r²SCAN predicts that the O interstitial (O_i) in NiCo7Si16 in No. 225 has a binding energy of an extra oxygen atom to the host lattice of 1.06 eV, a relaxation volume Ω_rel of an interstitial oxygen atom of 10.7 Å3 and a net spin moment change of the simulation cell after inserting one oxygen atom of 0.00 μB.